DFT results

formula  symmetry  method  result  measured
HfWN$_2$(10-11) surface  P6$_3$/mmc  DFT (r2SCAN)  vacuum work function 3.2 eV  -
MgIn$_4$Te$_4$  C2/m  r2SCAN+rVV10  Wulff-shape surface energy Σγ_hkl A$_{hkl}$/ΣA_hkl 0.37 J m-2; percentage area of the main crystallographic form in the equilibrium habit 25 %; flatness of the Wulff construction 1.49; equilibrium crystal shape (ECS) elongation 1.01; equilibrium crystal shape (ECS) sphericity Ψ 0.91; formation energy at a particle size of 5 nm -0.355 eV atom⁻¹  -
Y$_{17}$Zr$_2$N$_{21}$  P4/mmm  DFT (r2SCAN)  volume per atom 15 Å3/atom  -
NaSn2I5  Cmcm  DFT (r2SCAN)  theoretical VBM–CBM gap 1.5 eV  -
NiRuSi$_2$  P2$_1$  DFT (r2SCAN)  volume per atom 12 Å3/atom  -
Be$_3$TeSe$_2$  Imm2  DD-r2SCANH with spin-orbit coupling  minimum direct energy gap less the fundamental gap with the dielectric-dependent hybrid DD-r²SCANH 0.16 eV  -
CdAs$_2$(110) surface  I4$_1$22  r2SCAN+rVV10  surface energy σ 0.7 J m-2  -
C49 ZrSi$_2$  -  DFT (r2SCAN)  volumetric mass density 4.88 g cm⁻³; decomposition energy (negative if stable) -5 meV/atom; D(E$_F$) 0.21 per eV per atom  density 4880 kg/m³ (orthorhombic)